Computed values

## reaction Al(CH3)3* → Al(CH3)2* + CH3* on Al/Ni-terminated NiAl(110) precovered with 0.6 iPr-amd per nm², 1.64 nm² cell, iPr-amd: N,N'-diisopropylacetamidinate
harmonic transition-state theory on rev-vdW-DF2 results
remark: this method missed its lab check on clean surfaces' barriers; may be too fast, as any rise to the separated fragments isn't counted
log10 k_f(200 °C) in s⁻¹: 11.5
log10 k_f(300 °C) in s⁻¹: 11.7
log10 k_f(400 °C) in s⁻¹: 11.9
decadic logarithm of the reactive sticking coefficient at 300 °C in the absence of blocking by the layer: 0.0

## dissociation of adsorbed CHCHCHCHCHO into adsorbed CHCHCHCCHO and H on Ir(111)
harmonic transition-state theory on rev-vdW-DF2 results
remark: this method missed its lab check on barriers
log10 k_f(200 °C) in s⁻¹: 9.2
log10 k_f(300 °C) in s⁻¹: 10.0
log10 k_f(400 °C) in s⁻¹: 10.5
lg(k_rev/s⁻¹) at 300 °C, site-normalised, unit coverages: 6.5

## dissociation of adsorbed CH3CHC(O)CHC into adsorbed CH3CC(O)CHC and H on Ru(0001)
harmonic transition-state theory on RPBE//rev-vdW-DF2 results
log10 k_f(200 °C) in s⁻¹: 6.4
log10 k_f(300 °C) in s⁻¹: 7.7
log10 k_f(400 °C) in s⁻¹: 8.6
lg(k_rev/s⁻¹) at 300 °C, site-normalised, unit coverages: 6.5

## reaction Mo((CH3)3CN)2(N(CH3)2)2* → Mo((CH3)3CN)2(CH3NCH2)(N(CH3)2)* + H* on Si-terminated Mo3Si(110)
harmonic transition-state theory on r2SCAN+rVV10//rev-vdW-DF2 results
remark: the same calculation in rev-vdW-DF2 missed its lab check on barriers
log10 k_f(200 °C) in s⁻¹: 5.0
log10 k_f(300 °C) in s⁻¹: 6.4
log10 k_f(400 °C) in s⁻¹: 7.4
lg(k_rev/s⁻¹) at 300 °C, site-normalised, unit coverages: 8.7
log10 of the reaction probability per gas-surface collision at 300 °C: 0.0

## reaction Ti(N(CH3)2)3(Cp)* → Ti(N(CH3)2)2(Cp)* + N(CH3)2* on Si-terminated C49-TiSi2(021) (axes a < c < b)
harmonic transition-state theory on r2SCAN+rVV10//rev-vdW-DF2 results
remark: the same calculation in rev-vdW-DF2 missed its lab check on barriers
log10 k_f(200 °C) in s⁻¹: 3.8
log10 k_f(300 °C) in s⁻¹: 5.0
log10 k_f(400 °C) in s⁻¹: 5.8
lg(k_rev/s⁻¹) at 300 °C, site-normalised, unit coverages: -8.2
log10 of the reaction probability per gas-surface collision at 300 °C: -4.3

## dissociation of adsorbed CH3C(CH3)N into adsorbed CH3C(CH2)N and H on Mo(110)
harmonic transition-state theory on r2SCAN+rVV10//rev-vdW-DF2 results
remark: the same calculation in rev-vdW-DF2 missed its lab check on barriers
log10 k_f(200 °C) in s⁻¹: 8.5
log10 k_f(300 °C) in s⁻¹: 9.2
log10 k_f(400 °C) in s⁻¹: 9.7
lg(k_rev/s⁻¹) at 300 °C, site-normalised, unit coverages: 2.1

## Ir(PF3)2(a) → Ir(PF3)(a) + PF3(a), IrAl(110), Al/Ir termination
harmonic transition-state theory on r2SCAN+rVV10//rev-vdW-DF2 results
remark: the same calculation in rev-vdW-DF2 missed its lab check on barriers; an earlier saddle may be higher
log10 k_f(200 °C) in s⁻¹: -1.2
log10 k_f(300 °C) in s⁻¹: 1.1
log10 k_f(400 °C) in s⁻¹: 2.8
lg(k_rev/s⁻¹) at 300 °C, site-normalised, unit coverages: 1.5

## dissociation of adsorbed CH3CHCHC(CH3)O into CH3CCHC(CH3)O* and H* on Al-terminated θ-CuAl2(001)
harmonic transition-state theory on optB88-vdW//rev-vdW-DF2 results
remark: the same calculation in rev-vdW-DF2 missed its lab check on barriers
log10 k_f(200 °C) in s⁻¹: 3.2
log10 k_f(300 °C) in s⁻¹: 4.8
log10 k_f(400 °C) in s⁻¹: 6.0
lg(k_rev/s⁻¹) at 300 °C, site-normalised, unit coverages: 5.2
log10 of the reaction probability per gas-surface collision at 300 °C: 0.0

## the reaction HCO* → CO* + H* on Al-terminated RuAl(100)
harmonic transition-state theory on rev-vdW-DF2 results
remark: this method missed its lab check on barriers
log10 k_f(200 °C) in s⁻¹: 7.7
log10 k_f(300 °C) in s⁻¹: 8.9
log10 k_f(400 °C) in s⁻¹: 9.8
lg(k_rev/s⁻¹) at 300 °C, site-normalised, unit coverages: 10.7

## Rh(C2H5)(CO)2(a) → Rh(C2H4)(CO)2(a) + H(a) on RhAl(110)-Al/Rh
harmonic transition-state theory on optB88-vdW//rev-vdW-DF2 results
remark: the same calculation in rev-vdW-DF2 missed its lab check on barriers; the barrier may be too low, as DFT didn't follow the whole path
log10 k_f(200 °C) in s⁻¹: 8.7
log10 k_f(300 °C) in s⁻¹: 9.4
log10 k_f(400 °C) in s⁻¹: 9.8
lg(k_rev/s⁻¹) at 300 °C, site-normalised, unit coverages: 4.0

## SiCl2I(a) → SiCl2(a) + I(a) on the (110) face of CsCl-prototype RuSi terminated by both Ru and Si
harmonic transition-state theory on rev-vdW-DF2 results
remark: this method missed its lab check on barriers; the saddle has no imaginary mode on a rigid slab
log10 k_f(200 °C) in s⁻¹: 10.6
log10 k_f(300 °C) in s⁻¹: 11.0
log10 k_f(400 °C) in s⁻¹: 11.3
lg(k_rev/s⁻¹) at 300 °C, site-normalised, unit coverages: 9.0

## the reaction Mo(NH3)Cl5* → Mo(NH3)Cl4* + Cl* on Mo/N-terminated β-Mo2N(001)
harmonic transition-state theory on rev-vdW-DF2 results
remark: this method missed its lab check on barriers; further bonds break past the saddle
log10 k_f(200 °C) in s⁻¹: 6.4
log10 k_f(300 °C) in s⁻¹: 7.5
log10 k_f(400 °C) in s⁻¹: 8.3
lg(k_rev/s⁻¹) at 300 °C, site-normalised, unit coverages: -16.7

## step from cyclo[C(O)CCHCHCHCHCHCH]* and O* (initial state) to cyclo[C(O)CCCHCHCHCHCH]* and OH* (final state) on the Cu(111) facet
harmonic transition-state theory on optB88-vdW//rev-vdW-DF2 results
remark: the same calculation in rev-vdW-DF2 missed its lab check on barriers
log10 of the forward rate constant in s⁻¹ at 200 °C, per site at unit coverages: 2.2
log10 of the forward rate constant in s⁻¹ at 300 °C, per site at unit coverages: 4.3
log10 of the forward rate constant in s⁻¹ at 400 °C, per site at unit coverages: 5.8
lg(k_rev/s⁻¹) at 300 °C, site-normalised, unit coverages: 4.5

## the reaction Ta(NH)Br4* → TaBr4* + NH* on N-terminated ε-TaN(10-11)
harmonic transition-state theory on rev-vdW-DF2 results
remark: this method missed its lab check on barriers; the barrier may be too low, as DFT didn't follow the whole path
log10 k_f(200 °C) in s⁻¹: 1.4
log10 k_f(300 °C) in s⁻¹: 3.4
log10 k_f(400 °C) in s⁻¹: 4.7
lg(k_rev/s⁻¹) at 300 °C, site-normalised, unit coverages: -1.7

## dissociation step *Al(CH3)3 → *Al(CH3)2 + *CH3 on the (110) facet of W
harmonic transition-state theory on optB88-vdW//rev-vdW-DF2 results
remark: the same calculation in rev-vdW-DF2 missed its lab check on barriers; the saddle is mainly another motion than the bond's breaking
log10 k_f(200 °C) in s⁻¹: 12.6
log10 k_f(300 °C) in s⁻¹: 12.7
log10 k_f(400 °C) in s⁻¹: 12.8
lg(k_rev/s⁻¹) at 300 °C, site-normalised, unit coverages: 6.3
log10 of the reaction probability per gas-surface collision at 300 °C: 0.0

## reaction Sc(CH3NC(CH3)NCH2)(Me-amd)* → Sc(Me-amd)* + CH3NC(CH3)NCH2* on Sc/Si-terminated ScSi(010) (axes c < a < b), Me-amd: N,N'-dimethylacetamidinate
harmonic transition-state theory on r2SCAN+rVV10//rev-vdW-DF2 results
remark: the same calculation in rev-vdW-DF2 missed its lab check on barriers; the program warned about an electronic state
log10 k_f(200 °C) in s⁻¹: -9.6
log10 k_f(300 °C) in s⁻¹: -5.8
log10 k_f(400 °C) in s⁻¹: -3.0
lg(k_rev/s⁻¹) at 300 °C, site-normalised, unit coverages: 8.2

## surface reaction H2O(ads) + Cl(ads) → HCl(ads) + OH(ads) on Al/Sc-terminated Al3Sc(111)
harmonic transition-state theory on RPBE//rev-vdW-DF2 results
log10 of the forward rate constant in s⁻¹ at 200 °C, per site at unit coverages: 2.9
log10 of the forward rate constant in s⁻¹ at 300 °C, per site at unit coverages: 4.3
log10 of the forward rate constant in s⁻¹ at 400 °C, per site at unit coverages: 5.3
lg(k_rev/s⁻¹) at 300 °C, site-normalised, unit coverages: 9.5

## the reaction NHNH* → 2 NH* on Ni(111)
harmonic transition-state theory on RPBE//rev-vdW-DF2 results
log10 k_f(200 °C) in s⁻¹: 7.8
log10 k_f(300 °C) in s⁻¹: 8.7
log10 k_f(400 °C) in s⁻¹: 9.4
lg(k_rev/s⁻¹) at 300 °C, site-normalised, unit coverages: -6.7
log10 of the reaction probability per gas-surface collision at 300 °C: -0.8

## the reaction Ta(CH3)Cl* → Ta(CH3)* + Cl* on Al-terminated Al3Ta(110)
harmonic transition-state theory on RPBE//rev-vdW-DF2 results
log10 k_f(200 °C) in s⁻¹: 4.4
log10 k_f(300 °C) in s⁻¹: 5.8
log10 k_f(400 °C) in s⁻¹: 6.8
lg(k_rev/s⁻¹) at 300 °C, site-normalised, unit coverages: 11.4

## I abstraction from SiIN(C(CH3)(NCH3))(CH3)* by the Si-terminated IrSi(011) surface (lattice constants b < a < c) to give SiN(C(CH3)(NCH3))(CH3)* and I*
harmonic transition-state theory on optB88-vdW//rev-vdW-DF2 results
remark: the same calculation in rev-vdW-DF2 missed its lab check on barriers
log10 k_f(200 °C) in s⁻¹: 8.8
log10 k_f(300 °C) in s⁻¹: 9.6
log10 k_f(400 °C) in s⁻¹: 10.1
lg(k_rev/s⁻¹) at 300 °C, site-normalised, unit coverages: 8.7

## dissociation step *SiCl2CH3 → *CH3 + *SiCl2 on the (0001) facet of Co
harmonic transition-state theory on optB88-vdW//rev-vdW-DF2 results
remark: the same calculation in rev-vdW-DF2 missed its lab check on barriers
log10 k_f(200 °C) in s⁻¹: 3.3
log10 k_f(300 °C) in s⁻¹: 4.8
log10 k_f(400 °C) in s⁻¹: 5.9
lg(k_rev/s⁻¹) at 300 °C, site-normalised, unit coverages: 7.0

## step in which adsorbed MoBr4 and adsorbed SiI3 react to give adsorbed MoBr3 and adsorbed SiBrI3 on Si-terminated tetragonal MoSi2(112)
harmonic transition-state theory on rev-vdW-DF2 results
remark: this method missed its lab check on barriers; close to its periodic image, so may depend on the cell's size; the path may rise further; only an estimate, as no saddle converged
log10 of the forward rate constant in s⁻¹ at 200 °C, per site at unit coverages: -4.3
log10 of the forward rate constant in s⁻¹ at 300 °C, per site at unit coverages: -1.4
log10 of the forward rate constant in s⁻¹ at 400 °C, per site at unit coverages: 0.7
lg(k_rev/s⁻¹) at 300 °C, site-normalised, unit coverages: -5.4

## AlHCl(ads) → AlH(ads) + Cl(ads) on Al-terminated Al3Ti(110)
harmonic transition-state theory on optB88-vdW//rev-vdW-DF2 results
remark: the same calculation in rev-vdW-DF2 missed its lab check on barriers
log10 k_f(200 °C) in s⁻¹: 9.7
log10 k_f(300 °C) in s⁻¹: 10.3
log10 k_f(400 °C) in s⁻¹: 10.7
lg(k_rev/s⁻¹) at 300 °C, site-normalised, unit coverages: 12.3

## reaction (Cp)* → cyclo[CCHCHCHCH]* + H* on Si-terminated TiSi(210) (axes b < c < a)
harmonic transition-state theory on optB88-vdW//rev-vdW-DF2 results
remark: the same calculation in rev-vdW-DF2 missed its lab check on barriers
log10 k_f(200 °C) in s⁻¹: -2.0
log10 k_f(300 °C) in s⁻¹: 0.5
log10 k_f(400 °C) in s⁻¹: 2.4
lg(k_rev/s⁻¹) at 300 °C, site-normalised, unit coverages: 0.6

## CH2NCH2(a) → CH2N(a) + CH2(a), TiN(100), N/Ti termination
harmonic transition-state theory on RPBE//rev-vdW-DF2 results
log10 k_f(200 °C) in s⁻¹: -3.4
log10 k_f(300 °C) in s⁻¹: -0.3
log10 k_f(400 °C) in s⁻¹: 1.9
lg(k_rev/s⁻¹) at 300 °C, site-normalised, unit coverages: 7.0

## Langmuir–Hinshelwood step SiN(CH3)2* + H* → HN(CH3)2* + Si* on Si-terminated CoSi2(111)
harmonic transition-state theory on optB88-vdW//rev-vdW-DF2 results
remark: the same calculation in rev-vdW-DF2 missed its lab check on barriers
log10 of the forward rate constant in s⁻¹ at 200 °C, per site at unit coverages: 2.8
log10 of the forward rate constant in s⁻¹ at 300 °C, per site at unit coverages: 4.7
log10 of the forward rate constant in s⁻¹ at 400 °C, per site at unit coverages: 6.0
lg(k_rev/s⁻¹) at 300 °C, site-normalised, unit coverages: 6.6

## SiF3N(CH3)2(ads) → SiF2N(CH3)2(ads) + F(ads) on Si-terminated tetragonal WSi2(112)
harmonic transition-state theory on r2SCAN+rVV10//rev-vdW-DF2 results
remark: the same calculation in rev-vdW-DF2 missed its lab check on barriers; the saddle has no imaginary mode on a rigid slab
log10 k_f(200 °C) in s⁻¹: 6.0
log10 k_f(300 °C) in s⁻¹: 7.0
log10 k_f(400 °C) in s⁻¹: 7.7
lg(k_rev/s⁻¹) at 300 °C, site-normalised, unit coverages: -3.7
log10 of the reaction probability per gas-surface collision at 300 °C: -2.8

## the reaction CH3OH* → CH3* + OH* on Rh(111) precovered with 1.9 acac per nm², 1.57 nm² cell, acac: acetylacetonate
harmonic transition-state theory on rev-vdW-DF2 results
remark: this method missed its lab check on clean surfaces' barriers
log10 k_f(200 °C) in s⁻¹: -5.6
log10 k_f(300 °C) in s⁻¹: -2.3
log10 k_f(400 °C) in s⁻¹: 0.0
lg(k_rev/s⁻¹) at 300 °C, site-normalised, unit coverages: -3.4
decadic logarithm of the reactive sticking coefficient at 300 °C in the absence of blocking by the layer: -11.4

## SiHN(CH3)2(a) → SiN(CH3)2(a) + H(a) on NiSi(111)-Ni/Si
harmonic transition-state theory on rev-vdW-DF2 results
remark: this method missed its lab check on barriers
log10 k_f(200 °C) in s⁻¹: 7.0
log10 k_f(300 °C) in s⁻¹: 8.1
log10 k_f(400 °C) in s⁻¹: 8.9
lg(k_rev/s⁻¹) at 300 °C, site-normalised, unit coverages: 4.9